First-principles data

Ti2Ag (space group I4/mmm, tetragonal), zinc atom occupying a silver lattice site, 1/9 substitution by PBEsol → DOS within ~0.4 eV of E_F 0.804 states/eV per atom
Ru2PtNi (space group Cm), (010) surface, 8.0 Å film by MACE-MPA-0 (machine-learned potential) → surface energy 2.44 J/m^2